- AlCsF6K2 [P21/c]: r2SCAN formation enthalpy -3.4 eV per atom
- C6H16O4SSn [P-1]: r²SCAN+rVV10 formation enthalpy -0.4 eV per atom
- strontium orthotellurate [P-1]: r2SCAN formation enthalpy -2.6 eV per atom
- Co3Rh2 [C2/m]: r2SCAN formation enthalpy 0.0 eV per atom